[r2SCAN+U shifted to the HSE06 gap] trigonal AgZnFeF6 (No. 163): refractive index at 589 nm (across c) = 1.63, refractive index at 589 nm (along c) = 1.62
[r2SCAN shifted to the HSE06 gap] trigonal Ba2CaH6 (No. 164): refractive index at 589 nm (across c) = 2.06, refractive index at 589 nm (along c) = 2.13
[r2SCAN+rVV10 shifted to the HSE06 gap] monoclinic PrBr2Cl (No. 11): refractive index at 589 nm (at 28° from a) = 2.05, refractive index at 589 nm (at 54° from c) = 2.09, refractive index at 589 nm (along b) = 2.11
[r2SCAN shifted to the HSE06 gap] monoclinic Ag2IrF7 (No. 15): refractive index at 589 nm (nearly perpendicular to the ab plane) = 1.87, refractive index at 589 nm (along b) = 2.15, refractive index at 589 nm (at 3° from a) = 2.25
[r2SCAN+rVV10 shifted to the HSE06 gap] C32H20Cl4Cu2N2O8 (C2/m): refractive index at 589 nm (at 23° from c) = 1.64, refractive index at 589 nm (at 56° from a) = 1.73, refractive index at 589 nm (along b) = 1.74
[r2SCAN+rVV10 shifted to the HSE06 gap] C15H7BBr4F2N2 (C2/c): refractive index at 589 nm (at 8° from c) = 1.64, refractive index at 589 nm (along b) = 2.35, refractive index at 589 nm (nearly perpendicular to the bc plane) = 3.46
[r2SCAN shifted to the HSE06 gap] monoclinic RbVO2(SO4)·3H2O (No. 4): refractive index at 589 nm (along a) = 1.64, refractive index at 589 nm (along b) = 1.67, refractive index at 589 nm (perpendicular to the ab plane) = 1.76
[r2SCAN+rVV10 shifted to the HSE06 gap] rhombohedral Na4Ho3TmSe8 (No. 166): refractive index at 589 nm (across c) = 2.58, refractive index at 589 nm (along c) = 2.40
[r2SCAN+rVV10 shifted to the HSE06 gap] triclinic C12H11Br2NO4 (No. 2): refractive index at 589 nm (nearly perpendicular to the bc plane) = 1.61, refractive index at 589 nm (at 6° from c) = 1.79, refractive index at 589 nm (nearly perpendicular to the ac plane) = 1.92
[r2SCAN+U shifted to the HSE06 gap] Zn3Fe9(PO4)8 (P-1): refractive index at 589 nm (at 41° from a) = 1.73, refractive index at 589 nm (at 4° from b) = 1.77, refractive index at 589 nm (at 40° from c) = 1.77
[r2SCAN+U shifted to the HSE06 gap] Ca2Fe(PO4)2·2H2O (P-1): refractive index at 589 nm (at 39° from c) = 1.68, refractive index at 589 nm (at 49° from b) = 1.69, refractive index at 589 nm (at 47° from b) = 1.70
[r2SCAN shifted to the HSE06 gap] Sm3Tb(PO4)4 (Cm): refractive index at 589 nm (at 41° from c) = 1.72, refractive index at 589 nm (along b) = 1.72, refractive index at 589 nm (at 49° from a) = 1.81